DFT results

According to r²SCAN, a Zn atom (bonded to 4 O; 3.67 Å from the defect) at an O vacancy holding one H (charge -1; as H on metal; the missing O was bonded to 1 In, 1 Ga and 1 Zn; nearest metals Zn at 1.5 Å, Ga at 2.0 Å, In at 2.8 Å, In at 3.2 Å and Ga at 3.3 Å) in amorphous InGaZnO₄ cooled from the melt at 270 K/ps (remark: not checked against measurements; a learned potential made the glass; it may ionize in a larger cell; metals trap two of the electrons, and in HSE06 such forms are almost never as stable as charge +1; without the cell's charged background, about 0.2 eV higher per unit of positive charge; with the core hole its sign may differ) has an initial-state Zn 1s binding-energy shift (relative to its element's mean in the defect-free film) of 0.13 eV and an initial-state Zn 1s binding-energy shift (relative to the same atom without the defect) of 0.15 eV.